We ran r2SCAN meta-GGA on Ba2Zn intermetallic in I4/mmm and found that its magnetization M is 0.0 μB/atom. When cesium hexafluorogermanate in Fm-3m is calculated with r2SCAN meta-GGA, the E_f is -3.0 eV atom⁻¹. We ran DFT (PBE) on the nickel monoboride(0 1 0) surface in Cmcm (NM calculation) and found that its surface energy per unit area is 1.8 J m-2. When the (0001) facet of strontium copper arsenide (SrCu4As2) in R-3m is calculated with DFT (PBE), the work function is 4.0 eV. We ran r2SCAN meta-GGA on radium palladium phosphide (RaPdP) in P-6m2 and found that its E_f is -0.9 eV atom⁻¹. When the (1 1 2) facet of CaAu2 intermetallic in I4/mmm is calculated with r²SCAN+rVV10, the surface energy per unit area is 1.0 J m-2. We ran HSE06+D3 on Cs2BaMg2(CO3)4 in P-3m1 and found that its E_f is -2.1 eV atom⁻¹. We ran r2SCAN meta-GGA on AcOSe in Cmce and found that its mean surface energy of the equilibrium morphology is 0.62 J m-2, its degree of flatness of the equilibrium particle shape is 1.4, its crystal elongation from the Wulff construction is 1.01, its ECS sphericity is 0.90 and its formation energy of a 5-nanometer particle is -2.708 eV atom⁻¹. When thallium lutetium telluride (TlLuTe2) in P-3m1 is calculated with r²SCAN+rVV10, the crystallographic density Dx is 7.87 g/cm³, the E_hull (compound itself excluded from the hull) is 24 meV atom⁻¹ and the cohesive energy (E_coh) is 4.12 eV atom⁻¹. When TlLuTe2 (α-NaFeO2 type, R-3m) is measured, the density is 7.73 g/cm³ (X-ray density). We ran PET-MAD corrected by r²SCAN+rVV10, by classical dynamics on potassium silver chloride (KAgCl3) in R-3c (remark: an upper limit) and found that its log₁₀ D*_Ag (600 K, perfect crystal, value or upper limit) is -8.31 log₁₀ of cm²/s. We ran HSE06 hybrid DFT on Hg3TeO6 in Ia-3 and found that its computed lowest direct bandgap is 2.54 eV. We ran r²SCAN+rVV10 on thorium cobalt silicide (ThCoSi) in P4/nmm and found that its crystallographic density Dx is 9.38 g/cm³, its cohesive energy (E_coh) is 6.06 eV atom⁻¹ and its DOS at the Fermi level is 0.51 per eV per atom. We ran B3LYP on copper zinc aluminum sulfide (CuZn2AlS4) in Pnma and found that its magnetization M is 0.0 μB/atom. We ran r2SCAN meta-GGA on calcium thulium hafnium sulfide (CaTm2HfS6) in R3 and found that its V/N is 24 Å³ per atom. We ran r²SCAN+rVV10 on 4H-tin disulfide and found that its crystallographic density Dx is 4.38 g/cm³, its E_hull (compound itself excluded from the hull) is -86 meV atom⁻¹ and its cohesive energy (E_coh) is 3.73 eV atom⁻¹. When SnS2 (P-3m1) is measured, the cohesive energy is 3.49 eV per atom (heats of formation). When SnS2 (berndtite, P-3m1) is measured, the density is 4.5 g/cm³ (synthetic). We ran VASP (PBEsol) on a crystal of germanium grown at 750 °C with gallium impurities at a density of 10^19.6 cm⁻³ and found that its log10 of the p-type carrier density in 1/cm³ is 19.60, its acceptor ionisation energy is 0.00790 eV and its dopant chemical potential relative to saturation is -0.766 eV. When the (001) surface of Ba3Ga2O5Br2 in I4/mmm is calculated with band alignment in G0W0 (on r²SCAN's bands), the ionization energy (G0W0) is 7.86 eV and the electron affinity χ at the G_0W_0 level is 4.95 eV. We ran our DFT code (LDA) on Br/Ge(111) at +1% strain (remark: counted from the hydrogen-terminated face) and found that its surface stress increment is -0.740 N/m. We ran r²SCAN+rVV10 on the Ba3Ga3SiH(0 0 1) surface in Imm2 and found that its surface energy per unit area is 0.6 J m-2. When Ba2AlTaO6 in Fm-3m is calculated with r2SCAN meta-GGA, the self-trapping energy for holes is 0.33 eV and the hole polaron level above the VBM is 1.40 eV. When Ni2Cu2Al in I4/mmm is calculated with DFT (PBEsol), the V/N is 11 Å³ per atom. We ran our DFT code (PBEsol) on Si: silicon with 2 B and 1 N added, and 2 Si removed, in charge state −1, structure c48f7f and found that its energy difference ΔE with respect to the starting configuration is -0.46 eV. We ran r²SCAN+rVV10 on Cd3O2Cl2 in P21/c and found that its magnetization M is 0.0 μB/atom. When zinc hydroxide in P21/c is calculated with r²SCAN+rVV10, the crystallographic density Dx is 4.26 g/cm³, the E_hull (compound itself excluded from the hull) is 51 meV atom⁻¹ and the cohesive energy (E_coh) is 3.67 eV atom⁻¹. Experiment gives Zn(OH)2 (ε, P212121) a density of 3.053 g/cm³. When beryllium-doped c-BN with a doping level of 10^18.7 cm⁻³, grown in 10^−3.5 bar of hydrogen at 1700 °C (anion share 1) and post-annealed at 575 °C is calculated with HSE06 (33% exact exchange in cubic BN) defect energies in mass action (remark: hydrogen from H2 or its compound with the anion, whichever gives it the lower chemical potential; in holes, at the solubility limit), the log₁₀(doping limit/cm⁻³) is 17.36. When strontium hydroxide iodide in Pnma is calculated with r²SCAN+rVV10, the self-trapping energy for holes is 0.55 eV and the hole polaron level above the VBM is 1.60 eV. When barium nickel phosphide (BaNiP) in Pnma is calculated with r2SCAN meta-GGA, the E_hull (compound itself excluded from the hull) is 59 meV atom⁻¹ and the DOS at the Fermi level is 0.56 per eV per atom. When indium oxyfluoride in Fddd is calculated with r²SCAN+rVV10, the crystallographic density Dx is 6.40 g/cm³, the E_hull (compound itself excluded from the hull) is 74 meV atom⁻¹ and the cohesive energy (E_coh) is 4.41 eV atom⁻¹. Experimentally, it has a density of 6.6 g/cm³. We ran r2SCAN meta-GGA on magnesium titanium nitride (Mg2Ti5N8) in C2/m and found that its V/N is 10 Å³ per atom. We ran HSE06 hybrid DFT on thallium indium chloride (TlInCl6) in C2/m and found that its computed lowest direct bandgap is 3.06 eV. We ran our DFT code (r²SCAN) on 4H-SiC, doped with 10^18.1 cm⁻³ Al, grown at 1350 °C with anion share 0.6 and 10^−1 bar of hydrogen (remark: hydrogen from H2 or its compound with the anion, whichever gives it the lower chemical potential; an upper limit) and found that its log10 of the compensating charge concentration in cm⁻³ is 12. We ran r2SCAN meta-GGA on the (2 1 1) facet of MoAl12 intermetallic in Im-3 and found that its surface energy per unit area is 1.3 J m-2.